## orthorhombic NaCaAs [Pnma, #62]
GW (G₀W₀@r2SCAN) results
calculated bandgap energy: 2.2 eV

## rocksalt titanium nitride
DFT-PBEsol results
phonon contribution to the resistivity at room temperature along the best-conducting axis: 13.86 micro-ohm cm
ρ_max/ρ_min over crystal directions: 1.00
resistivity due to phonon scattering at 77 K, calculated with Ziman's formula: 0.85 micro-ohm cm
phonon-limited temperature coefficient of resistivity α (300 K): 0.45 % per K
Drude transport lifetime τtr at room temperature: 5.6 fs
PBEsol plasma energy: 7.92 eV
experiment: plasma energy 7 eV

## monoclinic Y2MgTe2Br4 [C2/m, #12]
DFT (r2SCAN) results
V/N: 34 Å³ per atom

## orthorhombic tin telluride [Cmcm, #63]
r2SCAN+rVV10 results
magnetization M: 0.0 μB per atom